First-principles data

formula, space group, case, functional, computed energy band gap [eV]
ordered Sb2S1.5Te1.5, Cm, "atomically thin sheet, 1-layer", PBE+D3(BJ), 0.9